When a (110) slab of K2ZnO2 (space group I4/mmm, #139) is calculated with r2SCAN meta-GGA (remark: on (110), C next to K and Zn, H to K, O and Zn), the r2SCAN CH4(g) dissociative chemisorption barrier is 1.28 eV, the r2SCAN E_act for CH4_ads dissociation is 1.39 eV and the DFT-r2SCAN transition-state energy for bond cleavage in CH4 is 1.28 eV.

When a (10-10) slab of Hf3ZrTi5 (space group P-62m, #189) is calculated with r2SCAN meta-GGA (remark: on the HfTi2 side of (10−10), next to Ti), the r2SCAN CH4(g) dissociative chemisorption barrier is 0.27 eV, the DFT-r2SCAN transition-state energy for bond cleavage in CH4 is 0.27 eV and the E_ads(dissociated CH4, adjacent fragments, r2SCAN) is -1.04 eV.

We ran r2SCAN meta-GGA on the (100) surface of FeSi-type RuSi (space group P213) (remark: on (100), next to Ru) and found that its r2SCAN CH4(g) dissociative chemisorption barrier is 0.51 eV, its r2SCAN E_act for CH4_ads dissociation is 0.78 eV, its DFT-r2SCAN transition-state energy for bond cleavage in CH4 is 0.51 eV and its E_ads(dissociated CH4, adjacent fragments, r2SCAN) is 0.41 eV.

We ran r2SCAN meta-GGA on a (111) slab of HfGa7Sb8 (space group F-43m, #216) (remark: on the second side of (111), C next to Ga, H to Ga and Sb) and found that its r2SCAN CH4(g) dissociative chemisorption barrier is 1.89 eV and its DFT-r2SCAN transition-state energy for bond cleavage in CH4 is 1.89 eV.